[r2SCAN shifted to the HSE06 gap] MgCu2SiSe2S2 in C2: calculated onset above band gap = 0.09 eV, onset of direct absorption at 10 per μm = 3.43 eV, direct absorption at 589 nm = 0.00 per μm, efficiency of an ideal solar cell 0.5 μm thick by direct absorption = 10.4 %
[r²SCAN] MgAgPO4 in I-4: r2SCAN gap without the coupling = 2.80 eV
[r2SCAN+rVV10] MnCa5Se6 in C2/m: shear modulus = 36.5 GPa, Young's modulus = 90.0 GPa, Poisson ratio = 0.23, density = 4.07 g/cm³, hydrostatic bulk modulus = 56.5 GPa, universal anisotropy index = 0.26
[r²SCAN] SrPd3Sb in Imma: states at the Fermi level per eV per atom of its element (Sr 4d) = 0.18, states at the Fermi level per eV per atom of its element (Pd 4d) = 0.28, states at the Fermi level per eV per atom of its element (Sb 5s) = 0.028, states at the Fermi level per eV per atom of its element (Sb 5p) = 0.51
[r2SCAN+rVV10] UCdPb2S6 in R3: hole mass (in the ab plane) = 2.7 m_e, hole mass (along c) = 12 m_e
[r²SCAN] RuBa3O6 in P21/c: electron density of states mass = 7.4 m_e, effective density of conduction states at 300 K = 5e+20 per cm³, distance to the next conduction band of its spin = 0.00 eV, hole mass = 8.5 m_e, hole density of states mass = 11 m_e, effective density of valence states at 300 K = 9.1e+20 per cm³
[r²SCAN] Re6Eu4O19 in I23: magnetisation = 0.81 T, spin polarisation at Fermi level = 77 %
[r2SCAN+rVV10] Cs4PoSe in P4/mmm: mean Bader charge (Cs) = 0.73 e, mean Bader charge (Po) = -1.42 e, mean Bader charge (Se) = -1.50 e
[r²SCAN] PbNa4S4 in P-421c: nearest neighbours (Pb–S) = 2.51 Å, nearest neighbours (Na–S) = 2.80 Å
[r²SCAN] NASICON-type TlTi2P3O12: field gradient Vzz (Tl) = -13.3 ×10²¹ V/m², field gradient's asymmetry (Tl) = 0.00, field gradient Vzz (Ti) = -0.84 ×10²¹ V/m², field gradient's asymmetry (Ti) = 0.00, quadrupole coupling size (Ti) = 5.03 MHz, highest NQR line (Ti) = 1.08 MHz
[r²SCAN] NbMnSn4 in P6222: resistivity times mean free path along worst axis = 44.6 ×10⁻¹⁶ Ω m², spin polarisation of current = -2 %
[r²SCAN] Sc2Co3Pt in R-3m: width of hyperbolic range = 0.00 eV, mean interband ε2 from 800 to 2500 nm = 45
[r2SCAN+rVV10] Tl5Te2Br in I4/mcm: formation energy = -0.5 eV/atom; vs experimental value: formation enthalpy -344.5 kJ/mol (298 K, EMF)
[HSE] OsOCl2 in Immm: sizes of the largest moments within atomic spheres (Os) = 0.59 μB
[r²SCAN] Ru2FeV5 in I4/mmm: formation energy = -0.3 eV/atom
[r²SCAN] AuPd6Ta in P4/mmm: states at the Fermi level per eV per atom of its element (Ta 5d) = 0.41, states at the Fermi level per eV per atom of its element (Pd 4d) = 0.39, states at the Fermi level per eV per atom of its element (Au 5d) = 0.24